Computed values

Formula  Symmetry  Functional  Result  observed
LiRhTiO4  Imma  DFT (r2SCAN)  calculated density 4.98 g/cm³; decomposition energy ΔE<sub>d</sub> (compound minus competing phases) -3 meV/atom; cohesive energy (E<sub>coh</sub>) 5.56 eV/atom  LiRhTiO4 (spinel, Fd-3m): density 4.94 g/cm³ (X-ray)
Mn(CN)2  P42nm  DFT (r2SCAN)  max. AM spin splitting 0.04 eV; average altermagnetic spin splitting 0.010 eV; E(lowest non-altermagnetic order) − E(lowest altermagnetic order) 0.2 meV per magnetic atom  -